Simulation summary

## Y₈SiBi₃Te₄ (R-3m), neutral missing Te atom (site 2 of 2), 32 atoms per supercell
DFT (r2SCAN) results
density of states N(E) averaged over approximately EF ± 0.4 eV: 0.385 states/eV per atom

## Co₃CuNi (Cm)
r2SCAN+rVV10 results
density of states N(E) averaged over approximately EF ± 0.4 eV: 0.799 states/eV per atom
spin polarization near EF: -66.60 %
largest local spin magnetic moment μ_spin: 1.963 μB
Co₄Ni–Cu₄Ni mixing energy (I4/m endmembers as reference): 65.87 meV/atom